DFT results

Compound; Space group; Case; Method; Remark; Result
YZn2MoO6; Pca21; -; r2SCAN; -; average volume per atom 12.2 Å³/atom
Mn4Ga5Al4Si2; P-1, triclinic; -; r2SCAN; -; ΔE_f -0.12 eV atom⁻¹
tellurite (tellurium dioxide); -; (100) slab; r2SCAN+rVV10; -; γ_surf 0.23 J/m²
Cs2AuBi; Cmcm; (310) surface; r2SCAN; -; γ_surf 0.20 J/m²
TaMoMn4Al2; P4/mmm; -; r2SCAN; -; average volume per atom 14.6 Å³/atom
LiCrTc2O6; R3, rhombohedral; -; r2SCAN+U; -; "shear modulus μ 93 GPa; Young's modulus E 237 GPa"
BaCoPtO4; P4/mbm, tetragonal; -; r2SCAN+U; -; "ρ 6.33 g/cc; energy relative to competing phases 272 meV atom⁻¹; N(E_F) 0.22 per eV per atom"
CoFe3In3SnO12; P6_3mc, hexagonal; -; r2SCAN+U; -; ΔE_f -1.77 eV atom⁻¹
TaB6; P6_3/mmc, hexagonal; -; r2SCAN; -; computed energy band gap 0.00 eV
Ba3ScInN4; P2_1/m, monoclinic; -; r2SCAN; -; average volume per atom 22.7 Å³/atom
chromium arsenide (11-24); P6_3/mmc, hexagonal; -; r2SCAN; -; γ_surf 1.30 J/m²
CdMn3S4; P-43m, cubic; -; r2SCAN; -; ΔE_f -1.03 eV atom⁻¹
chalcopyrite ZnGeSb2 (111); I-42d, tetragonal; -; r2SCAN; may be polar; γ_surf 0.63 J/m²
K2ZnO(O2); Cmc21; -; r2SCAN; -; ΔE_f -1.19 eV atom⁻¹
Fr2SbH; Pnma; -; r2SCAN+rVV10; -; net magnetic moment μ 0.00 Bohr magnetons per atom
CoTa2O7; P2_1/m, monoclinic; -; r2SCAN+U+rVV10; -; "highest magnetic moment on any atom 0.98 Bohr magnetons; μ_0M_s 0.00 T; energy by which FM order is favored over the best competing order -25 meV per magnetic atom"
BaCu3SbO5; P2/m, monoclinic; -; PET-MAD, harmonic, on a structure that the potential relaxed and DFT didn't; -; "MLIP-predicted lowest ω_opt(Γ) (< 0 if imaginary) 24 cm^-1; ω_max(Γ) (MLIP, no LO-TO splitting) 727 cm^-1; MLIP-predicted frequency of the softest cell-doubling mode (negative for an unstable mode) -32 cm^-1; largest imaginary phonon frequency from a machine-learning potential (given as negative, 0 if none) -32 cm^-1; highest phonon frequency from a machine-learned interatomic potential 783 cm^-1"
Mg3ZnO4; Pm-3m, cubic; -; AFQMC on the volume (with the RPA's size correction); -; "volume from auxiliary-field quantum Monte Carlo 9.47 Å³/atom; relative AFQMC correction to the equilibrium volume 0.6 %; AFQMC bulk modulus 148 GPa"
CuIr2O5; Pmma, orthorhombic; -; r2SCAN; -; average volume per atom 10.9 Å³/atom
Mg2TaO4; Imm2, orthorhombic; NSP calculation; r2SCAN; -; average volume per atom 11.3 Å³/atom
V3O4F; Cc, monoclinic; -; r2SCAN+U; -; average volume per atom 10.7 Å³/atom
HfTi7; P-6m2; (21-31) surface; r2SCAN; -; γ_surf 2.18 J/m²
MoMn; Fd-3m, cubic; -; r2SCAN; -; "highest magnetic moment on any atom 3.27 Bohr magnetons; μ_0M_s 0.00 T; abs((N_↑ − N_↓)/(N_↑ + N_↓)) at E_F 0.00 %; energy by which FM order is favored over the best competing order -247 meV per magnetic atom"
RuPoBr6; P-1, triclinic; -; r2SCAN+rVV10; -; "ρ 5.49 g/cc; energy relative to competing phases 30 meV atom⁻¹; atomisation energy per atom 2.68 eV atom⁻¹; N(E_F) 0.40 per eV per atom"